Calculated properties

PBEsol run on Li2 Te3 U1 (space group C2/m) finished: mean distance between the tellurium site and the 6 closest atoms = 2.988 Å
r2SCAN run on Cd3 Mg1 Te4 (space group P21/m) finished: mean distance between the tellurium site and the 6 closest atoms = 3.046 Å